Computed values

PET-MAD-S 1.6 (machine-learned potential) run on PSc2Se (Pmmn) finished: lowest Γ-point phonon frequency excluding acoustic modes (imaginary reported as negative) = 96.94 1/cm
PET-OMAD-S+D3(BJ) (machine-learned potential) run on AsBi2Se2 (C2/m), pressure: 2 GPa finished: atomic volume = 24.1 Å^3/atom
HSE06 run on CdGeSe4Zn (I-4), -3% (001) biaxial strain finished: strain along the (001) plane normal = 3.091 %
RPA@PBEsol run on VW2 (I4/mmm) (remark: doubtful: it includes the strain energy of another functional's geometry) finished: formation energy per atom = -0.06 eV atom⁻¹